gas-phase protolytic ligand exchange between HfI₄ and (CH₃)₃CNH₂ forming Hf((CH₃)₃CNH)I3 and HI; ωB97X-D3(BJ); d(Hf-I) for the reacting bond of reactant 1 2.64 Å; Mayer bond order (MBO) of the reactive Hf–I bond in the first reactant 1.26; Hirshfeld atomic charge on hafnium in reactant 1 0.39 e; H–N interatomic distance for the bond undergoing reaction in the second reactant 1.02 Å; BO_Mayer(H–N) of the reacting bond in reactant 2 0.99
pre-reaction complex of the gas-phase protolysis Hf(NH₂)₃I + NH₃ → Hf(NH₂)₄ + HI, singlet; ωB97X-D3(BJ); Hf–I distance (bond broken in the reaction) 2.78 Å; MBO of the Hf–I bond that breaks in the reaction 0.85; H–N distance (bond broken in the reaction) 1.02 Å; MBO of the H–N bond that breaks in the reaction 0.97; r(Hf–N) for the bond made in the reaction 2.46 Å; Mayer bond order (MBO) of the Hf–N bond created during the reaction 0.30